| formula | case | theory | remark | result |
|---|---|---|---|---|
| one H2O molecule on free-standing monolayer h-BN with a triangular 16-atom hole (ten B and six N) whose 12 rim atoms are replaced by O | after relaxation the defect differs on its two sides, one called upper | RPBE-D3(0) on r2SCAN+rVV10 geometries | r2SCAN+rVV10 missed its lab check on the few such cases measured | adsorption energy (in its physisorption well on the upper side, negative if bound) -0.330 eV; energy relative to the free gas (in its well within the opening) -0.32 eV |
| atomic S on the ferromagnetically ordered Ni(111) surface | lowest-energy site at a coverage of 2.1 S/nm² | r2SCAN+rVV10 on rescaled rev-vdW-DF2 geometries | the same calculation in rev-vdW-DF2 missed its lab check on pure metals | adsorption energy (S taken from gaseous H2S minus H2, negative if exothermic) -2.13 eV |